Calculations on Gd₃CuO₆ in P1̄, no. 2 with harmonic phonons (r2SCAN+U, with PBEsol's Born charges) yield a lowest optical phonon at Γ (negative if imaginary) by r2SCAN+U of 53 cm⁻¹, a highest phonon at Γ without the LO shift by r2SCAN+U of 639 cm⁻¹, a lowest phonon among the waves that double the cell (negative if imaginary) by r2SCAN+U of 45 cm⁻¹, a most imaginary phonon (negative, or 0 if there is none) by r2SCAN+U of 0 cm⁻¹, a top of the phonon spectrum by r2SCAN+U of 651 cm⁻¹ and a mean phonon frequency by r2SCAN+U of 312 cm⁻¹.
Calculations on Cu6CoO8Cl in Fm-3m (element: Co) with r2SCAN+U, harmonic yield a lowest optical phonon at Γ (negative if imaginary) by r2SCAN+U of 84 cm⁻¹, a highest phonon at Γ without the LO shift by r2SCAN+U of 624 cm⁻¹, a lowest phonon among the waves that double the cell (negative if imaginary) by r2SCAN+U of 81 cm⁻¹, a most imaginary phonon (negative, or 0 if there is none) by r2SCAN+U of 0 cm⁻¹, a top of the phonon spectrum by r2SCAN+U of 628 cm⁻¹ and a mean phonon frequency by r2SCAN+U of 335 cm⁻¹.
Calculations on Fe5(PO4)4 in P-1 with harmonic phonons (r2SCAN+U, with PBEsol+U's Born charges) yield a lowest optical phonon at Γ (negative if imaginary) by r2SCAN+U of 76 cm⁻¹, a highest phonon at Γ without the LO shift by r2SCAN+U of 1175 cm⁻¹, a lowest phonon among the waves that double the cell (negative if imaginary) by r2SCAN+U of 54 cm⁻¹, a most imaginary phonon (negative, or 0 if there is none) by r2SCAN+U of 0 cm⁻¹, a top of the phonon spectrum by r2SCAN+U of 1226 cm⁻¹ and a mean phonon frequency by r2SCAN+U of 470 cm⁻¹.
Calculations on Na3CrF6 in P21/c with harmonic phonons (r2SCAN+U, with PBEsol+U's Born charges) yield a lowest optical phonon at Γ (negative if imaginary) by r2SCAN+U of 76 cm⁻¹, a highest phonon at Γ without the LO shift by r2SCAN+U of 560 cm⁻¹, a lowest phonon among the waves that double the cell (negative if imaginary) by r2SCAN+U of 45 cm⁻¹, a most imaginary phonon (negative, or 0 if there is none) by r2SCAN+U of 0 cm⁻¹, a top of the phonon spectrum by r2SCAN+U of 614 cm⁻¹ and a mean phonon frequency by r2SCAN+U of 266 cm⁻¹.
Calculations on Mn3V2Si3O12 in Ia-3d with harmonic phonons (r2SCAN+U, with PBEsol+U's Born charges) yield a lowest optical phonon at Γ (negative if imaginary) by r2SCAN+U of 84 cm⁻¹, a mean phonon frequency by r2SCAN+U of 430 cm⁻¹, a zero-point energy by r2SCAN+U of 79.9 meV per atom, a top of the phonon spectrum by r2SCAN+U of 1008 cm⁻¹, a root-mean-square displacement of O along one axis at 0 K by r2SCAN+U of 0.0549 Å and a mean force constant of O by r2SCAN+U of 276 N/m.
With r2SCAN+U, harmonic, we obtain for NbV₃O₈ in Cmmm, no. 65 a lowest optical phonon at Γ (negative if imaginary) by r2SCAN+U of -196 cm⁻¹, a highest phonon at Γ without the LO shift by r2SCAN+U of 809 cm⁻¹, a lowest phonon among the waves that double the cell (negative if imaginary) by r2SCAN+U of -133 cm⁻¹, a most imaginary phonon (negative, or 0 if there is none) by r2SCAN+U of -196 cm⁻¹ and a top of the phonon spectrum by r2SCAN+U of 817 cm⁻¹.
With harmonic phonons (r2SCAN+U, with PBEsol+U's Born charges), we obtain for AgUF₆ in P4₂/m, no. 84 (element: F) a lowest optical phonon at Γ (negative if imaginary) by r2SCAN+U of 52 cm⁻¹, a highest phonon at Γ without the LO shift by r2SCAN+U of 562 cm⁻¹, a lowest phonon among the waves that double the cell (negative if imaginary) by r2SCAN+U of 16 cm⁻¹, a most imaginary phonon (negative, or 0 if there is none) by r2SCAN+U of 0 cm⁻¹, a top of the phonon spectrum by r2SCAN+U of 562 cm⁻¹ and a mean phonon frequency by r2SCAN+U of 226 cm⁻¹.
With r2SCAN+U, harmonic, we obtain for CaAgVO₄ in Pnma, no. 62 a lowest optical phonon at Γ (negative if imaginary) by r2SCAN+U of 24 cm⁻¹, a highest phonon at Γ without the LO shift by r2SCAN+U of 889 cm⁻¹, a lowest phonon among the waves that double the cell (negative if imaginary) by r2SCAN+U of 29 cm⁻¹, a most imaginary phonon (negative, or 0 if there is none) by r2SCAN+U of 0 cm⁻¹, a top of the phonon spectrum by r2SCAN+U of 914 cm⁻¹ and a mean phonon frequency by r2SCAN+U of 332 cm⁻¹.
With harmonic phonons (r2SCAN+U, with PBEsol+U's Born charges), we obtain for BaPr2NiO5 in Immm (element: Ba) a lowest optical phonon at Γ (negative if imaginary) by r2SCAN+U of 16 cm⁻¹, a highest phonon at Γ without the LO shift by r2SCAN+U of 678 cm⁻¹, a lowest phonon among the waves that double the cell (negative if imaginary) by r2SCAN+U of 8 cm⁻¹, a most imaginary phonon (negative, or 0 if there is none) by r2SCAN+U of 0 cm⁻¹, a top of the phonon spectrum by r2SCAN+U of 706 cm⁻¹ and a mean phonon frequency by r2SCAN+U of 262 cm⁻¹.
Calculations on Cu2VO3(AsO4) in Cm with harmonic phonons (r2SCAN+U, with PBEsol+U's Born charges) yield a lowest optical phonon at Γ (negative if imaginary) by r2SCAN+U of 38 cm⁻¹, a mean phonon frequency by r2SCAN+U of 385 cm⁻¹, a zero-point energy by r2SCAN+U of 71.5 meV per atom, a top of the phonon spectrum by r2SCAN+U of 1020 cm⁻¹ and a harmonic heat capacity per volume at 298 K by r2SCAN+U of 2.463 MJ/(m³·K).
Calculations on LiCaUF8 in I-4 with harmonic phonons (r2SCAN+U, with PBEsol+U's Born charges) yield a lowest optical phonon at Γ (negative if imaginary) by r2SCAN+U of 98 cm⁻¹, a mean phonon frequency by r2SCAN+U of 270 cm⁻¹, a zero-point energy by r2SCAN+U of 50.2 meV per atom, a top of the phonon spectrum by r2SCAN+U of 569 cm⁻¹, a root-mean-square displacement of F along one axis at 0 K by r2SCAN+U of 0.0675 Å and a mean force constant of F by r2SCAN+U of 106 N/m.
Calculations on CaFe₃Ti₄O₁₂ in Im3̄, no. 204 (element: Fe) with harmonic phonons (r2SCAN+U, with PBEsol+U's Born charges) yield a lowest optical phonon at Γ (negative if imaginary) by r2SCAN+U of -39 cm⁻¹, a highest phonon at Γ without the LO shift by r2SCAN+U of 748 cm⁻¹, a lowest phonon among the waves that double the cell (negative if imaginary) by r2SCAN+U of -18 cm⁻¹, a most imaginary phonon (negative, or 0 if there is none) by r2SCAN+U of -39 cm⁻¹ and a top of the phonon spectrum by r2SCAN+U of 786 cm⁻¹.
Calculations on Fe2WO6 in Pbcn with harmonic phonons (r2SCAN+U, with PBEsol+U's Born charges) yield a lowest optical phonon at Γ (negative if imaginary) by r2SCAN+U of 39 cm⁻¹, a highest phonon at Γ without the LO shift by r2SCAN+U of 848 cm⁻¹, a lowest phonon among the waves that double the cell (negative if imaginary) by r2SCAN+U of 28 cm⁻¹, a most imaginary phonon (negative, or 0 if there is none) by r2SCAN+U of 0 cm⁻¹, a top of the phonon spectrum by r2SCAN+U of 848 cm⁻¹ and a mean phonon frequency by r2SCAN+U of 377 cm⁻¹.
Calculations on tetragonal Sr₂NiMoO₆ with harmonic phonons (r2SCAN+U, with PBEsol+U's Born charges) yield a lowest optical phonon at Γ (negative if imaginary) by r2SCAN+U of 35 cm⁻¹, a highest phonon at Γ without the LO shift by r2SCAN+U of 819 cm⁻¹, a lowest phonon among the waves that double the cell (negative if imaginary) by r2SCAN+U of 29 cm⁻¹, a most imaginary phonon (negative, or 0 if there is none) by r2SCAN+U of 0 cm⁻¹, a top of the phonon spectrum by r2SCAN+U of 819 cm⁻¹ and a mean phonon frequency by r2SCAN+U of 322 cm⁻¹.
With harmonic phonons (r2SCAN+U, with PBEsol+U's Born charges), we obtain for CaCu₂O₃ in Cmmm, no. 65 a lowest optical phonon at Γ (negative if imaginary) by r2SCAN+U of 69 cm⁻¹, a highest phonon at Γ without the LO shift by r2SCAN+U of 637 cm⁻¹, a lowest phonon among the waves that double the cell (negative if imaginary) by r2SCAN+U of -24 cm⁻¹, a most imaginary phonon (negative, or 0 if there is none) by r2SCAN+U of -24 cm⁻¹ and a top of the phonon spectrum by r2SCAN+U of 686 cm⁻¹.
With harmonic phonons (r2SCAN+U, with PBEsol+U's Born charges), we obtain for Zn₂NiTa₂O₈ in C2/c, no. 15 a lowest optical phonon at Γ (negative if imaginary) by r2SCAN+U of 67 cm⁻¹, a highest phonon at Γ without the LO shift by r2SCAN+U of 857 cm⁻¹, a lowest phonon among the waves that double the cell (negative if imaginary) by r2SCAN+U of 29 cm⁻¹, a most imaginary phonon (negative, or 0 if there is none) by r2SCAN+U of 0 cm⁻¹, a top of the phonon spectrum by r2SCAN+U of 858 cm⁻¹ and a mean phonon frequency by r2SCAN+U of 355 cm⁻¹.
With r2SCAN+U, harmonic, we obtain for ScV₃O₉ in C2/c, no. 15 a lowest optical phonon at Γ (negative if imaginary) by r2SCAN+U of 34 cm⁻¹, a highest phonon at Γ without the LO shift by r2SCAN+U of 1037 cm⁻¹, a lowest phonon among the waves that double the cell (negative if imaginary) by r2SCAN+U of 17 cm⁻¹, a most imaginary phonon (negative, or 0 if there is none) by r2SCAN+U of 0 cm⁻¹, a top of the phonon spectrum by r2SCAN+U of 1046 cm⁻¹ and a mean phonon frequency by r2SCAN+U of 405 cm⁻¹.
Calculations on Cu₂VO₅ in Pnnm, no. 58 with harmonic phonons (r2SCAN+U, with PBEsol+U's Born charges) yield a lowest optical phonon at Γ (negative if imaginary) by r2SCAN+U of -96 cm⁻¹, a highest phonon at Γ without the LO shift by r2SCAN+U of 929 cm⁻¹, a lowest phonon among the waves that double the cell (negative if imaginary) by r2SCAN+U of -85 cm⁻¹, a most imaginary phonon (negative, or 0 if there is none) by r2SCAN+U of -96 cm⁻¹ and a top of the phonon spectrum by r2SCAN+U of 929 cm⁻¹.